Computed values

crystal, space group, theory, minimum optical phonon frequency ω_min at the Γ point (imaginary modes negative) [cm⁻¹]
Na2HOBr, P21/m, MACE-MPA-0+D3(BJ) (machine-learned potential), 57.53
MoNiAu2, "P4mm, tetragonal", DFT-PBEsol, 64.55